{"formula": "Ga₀.₆₂₅In₀.₃₇₅Se", "sg": "P-6m2", "case": "random substitutional alloy", "xc": "HSE06", "computed band gap with spin-orbit coupling [eV]": 1.51, "computed gap bowing [eV]": 0.21}
{"formula": "Zr₂NiAl₃", "sg": "R-3m", "case": "(01-12) slab, a half-occupied layer of Al termination above Zr", "xc": "r²SCAN", "tensile surface stress averaged over directions [N/m]": 2.4}
{"formula": "ordered Hf₀.₂₅Zr₀.₇₅O₂", "sg": "I-42m", "case": "point defect Cr_Hf", "xc": "HSE06", "emission width at 300 K (electron capture at charge 0) [eV]": 0.91}
{"formula": "MgZn2-type HfAl₂", "case": "(10-11) slab, a half-occupied layer of Al termination above 2 Al", "xc": "r²SCAN", "surface energy [J/m2]": 1.90}
{"formula": "rhombohedral LaAlO₃", "case": "(N_O + Ca_La) complex", "xc": "HSE06", "remark": "Ca_La–N_O(+5) may not be converged", "binding energy (positive if they attract) (Ca_La(+1) + N_O(+4) → Ca_La–N_O(+5)) [eV]": 2.14}
{"formula": "Pb₃ZrTi₂O₉", "sg": "Pmm2", "case": "self-localized electron", "xc": "r²SCAN", "trapping energy [eV]": 0.26, "level below conduction band [eV]": 0.91, "distortion energy [eV]": 0.65}
{"formula": "SrCu2GeSe4", "sg": "Ama2", "case": "Sb on Ge's site", "xc": "HSE06", "transition level above valence band (+1/0) [eV]": 0.77, "transition level below conduction band (+1/0) [eV]": 0.93, "transition level above valence band (0/-1) [eV]": 1.18, "transition level below conduction band (0/-1) [eV]": 0.52}
{"formula": "ordered In₁.₅Ga₀.₅O₃", "sg": "R-3", "case": "point defect N_O, site 18f at 0.02 0.2 0.4", "xc": "HSE06", "remark": "further charges may be stable", "transition level above valence band (+3/0) [eV]": 1.36, "transition level below conduction band (+3/0) [eV]": 1.63, "transition level above valence band (0/-1) [eV]": 1.93, "transition level below conduction band (0/-1) [eV]": 1.06}
{"formula": "PtS", "sg": "P4₂/m", "case": "point defect Cl_S", "xc": "r2SCAN with HSE06 band edges", "transition level above valence band (+1/0) [eV]": 1.21, "transition level below conduction band (+1/0) [eV]": 0.04}
{"formula": "Bi2Ge0.75Mn0.25Te4", "sg": "R-3m", "case": "random alloy", "xc": "r2SCAN+rVV10", "mean nearest neighbour distances (Ge–Te) [Å]": 2.99, "mean nearest neighbour distances (Mn–Te) [Å]": 2.93}
{"formula": "ordered Sn₀.₅Ge₀.₅O₂", "sg": "I4₁md", "case": "point defect N_O, site 8b at 0 0.19 0.73", "xc": "r2SCAN with HSE06 band edges", "zero phonon line (hole capture at charge -1) [eV]": 2.28, "relaxation energy (hole capture at charge -1) [eV]": 1.05, "mean phonon energy (hole capture at charge -1) [meV]": 58, "lower bound on the Huang Rhys factor (hole capture at charge -1)": 18.2, "classical barrier to nonradiative capture (hole capture at charge -1) [eV]": 0.36, "emission peak if radiative (hole capture at charge -1) [eV]": 1.24}
{"formula": "PdPtS₄", "sg": "C2/m", "xc": "r2SCAN+rVV10", "nearest neighbours (Pt–S) [Å]": 2.38, "nearest neighbours (Pd–S) [Å]": 2.39}